Computed values

Pb₆SeS₅ in C2/m | r2SCAN+rVV10 | Pb-projected mean phonon frequency: 59 cm^-1 | Se-projected mean phonon frequency: 113 cm^-1 | S-projected mean phonon frequency: 163 cm^-1
Na₃NbO₄ in C2/m, absolute temperature 300 K | DFT-r2SCAN | κ_lat: 2.0 W m⁻¹ K⁻¹ | isotopically pure lattice thermal conductivity: 2.0 W m⁻¹ K⁻¹ | κL at 100 nm grain size: 1.7 W m⁻¹ K⁻¹ | lattice contribution to the thermal diffusivity: 0.72 mm²/s | volumetric specific heat at constant volume: 2.75 MJ/(m³ K) | anharmonic phonon linewidth as a percentage of phonon frequency (weighted by heat capacity): 3.5